Calculated properties

α-cristobalite SiO2(101) with 4.9 single silanols per nm², band of the symmetric N-C stretch of CH3 bonded to N (3 modes per cell) at the reacting site after the step O-H* + HfCp(NMe2)3 → O-Hf(NMe2)3* + CpH, 1.6 nm² cell by r2SCAN+rVV10 (remark: the product may have lower forms) => mean length of the stretching bonds 1.457 Å, Cartesian force constant between the bond's two atoms (along the bond) 19.5 eV/Å², share of the named motion in the band 65 %
adatom–rest-atom Si(111)(2×2) dosed from the pristine state to 7.8 adsorbed HF per nm², reaction HF(g) → HF(surface, split or whole), 1.53 nm² surface cell by HSE06//r2SCAN+rVV10 (remark: r2SCAN+rVV10 missed its lab check on metals; a rebuilt layer, which a real surface needn't reach) => mean reaction energy (from zero up to this coverage) -2.13 eV, mean reaction energy (from 5.9 per nm² up to this coverage) -0.58 eV
bare β-Si3N4(10-10), etch step HF(g) → F (on 1 Si) + H (on 1 N), with the surface's N-Si parted (HF splitting its H-F bond, starting over Si and N), 1.32 nm² cell by RPBE//r2SCAN+rVV10 (remark: not checked against measurements; other bonds change too) => energy of the same dissociation (from the separated reactants to its lowest product found, which may be bonded otherwise than in the equation) -4.16 eV
Al$_{3}$InP$_{4}$ (space group P$\bar{4}$3m), phosphorus-site boron ($\mathrm{B_{P}}$), alloy with an ordered atomic arrangement by DFT-r2SCAN => distance from the B atom to its nearest neighbour, Al (charge +1) 2.31 Å, displacement of the B atom from the lattice site (charge +1) 0.05 Å, distance from the B atom to its nearest neighbour, Al (charge -1) 2.12 Å, displacement of the B atom from the lattice site (charge -1) 0.09 Å
Pca2₁ HfO$_{2}$ with 6.25% Y on cation sites, compensated by vacancies on 1.56% of O sites, (001)-oriented film at -3% epitaxial strain, biaxial, one Hf$_{30}$Y$_{2}$O$_{63}$ special quasirandom structure, uniform switching through the t-phase by r2SCAN+rVV10 (remark: not checked against measurements) => switching barrier 69.7 meV per formula unit, energy of the reversed state relative to the start, with the dopants left in place 22.6 meV per formula unit, spontaneous polarization (half the charge switched along c) 57.2 μC/cm²
gaseous ozone (O3), O atom (bonded to 2 O), single molecule in vacuum by all-electron r2SCAN ΔSCF on r2SCAN+rVV10 geometries => core-level O 1s binding-energy shift (relative to O bonded to 2 H in gaseous H2O) 7.33 eV
monoclinic HfO$_{2}$, hafnium-site magnesium paired with copper at an interstitial site ($\mathrm{Mg_{Hf}}$–$\mathrm{Cu_{i}}$), charge 0, spin 1/2, about C1 symmetry, nucleus: Mg with 6 O at 2.01 to 2.33 Å and 1 Cu at 2.46 Å, part of the defect, 2.46 Å from the atom with the most spin by DFT-HSE06 (remark: the isotropic part lacks core polarization) => isotropic ²⁵Mg hyperfine coupling a 0.88 MHz, axial ²⁵Mg hyperfine coupling b (A∥ = a + 2b) -0.18 MHz
aqueous cleavage of the Si-O bond of Si(OH)3-OB(OH)3⁻ (a cluster model of borosilicate glass) by HF with HCl, associative mechanism, 3 additional explicit waters, preformed etchant complex at 1 mol/L by PBE0-D3(BJ)/SMD//B3LYP-D4 (remark: this method missed its lab check) => Gibbs energy of the fourth intermediate relative to the separated reactants (adduct, 25 °C) -16.7 kJ/mol, Gibbs energy of the fifth transition state relative to the separated reactants (Si-O breaks, 25 °C) -9.4 kJ/mol, Gibbs energy of the product complex relative to the separated reactants (25 °C) -52.0 kJ/mol
HfSiO$_{4}$ (space group I4$_{1}$/amd), silicon-site phosphorus paired with a silicon-on-hafnium antisite defect ($\mathrm{P_{Si}}$–$\mathrm{Si_{Hf}}$), q = +1 by DFT-r2SCAN (remark: such values missed their lab check, which had only other elements) => initial-state Hf 4f binding-energy shift from the perfect crystal (one atom 4.8 Å from the defect's centre) 0.28 eV
Al$_{2}$O$_{3}$ on (001) silicon, Si atom (bonded to 1 H at 1.54 Å, 1 O at 1.70 Å and 2 Si at 2.31 to 2.35 Å; bonded to the added H; 0.7 Å into the Si from the interface) at interstitial H (charge -1; 0.9 Å into the Si from the interface) in a stack by HSE06 ΔSCF (remark: atoms' shifts narrowly missed their lab check; one small model of the interface; the frozen core made Si's shifts 12% too large in test molecules) => core-level Si 2p binding-energy shift (relative to the same atom without the defect) -1.34 eV
a-In–Ga–Zn–O with cation ratio In:Ga:Zn = 5:1:3, In atom (bonded to 5 O; to 6 O without the defect; 2.93 Å from the defect) at interstitial H (charge -1; as H on metal; nearest metals In at 1.8 Å, In at 2.0 Å, Zn at 2.5 Å, Zn at 2.7 Å and In at 2.9 Å) by HSE06 on r2SCAN geometries (remark: such values missed their lab check, which had only other elements; a learned potential made the glass; usually not the lowest form at this charge) => quadrupole coupling C_Q of ¹¹⁵In -280 MHz
the reaction AlHCl2* → AlHCl* + Cl* on Al-terminated NiAl(100) by rev-vdW-DF2 (remark: this method missed its lab check) => activation barrier from the adsorbed reactant 0.26 eV, energy of the transition state relative to the gas-phase reactant -2.33 eV